{"formula": "CsVSSe2", "sg": "P-1", "xc": "DFT (LDA)", "ΔH_f [eV atom⁻¹]": -1.00}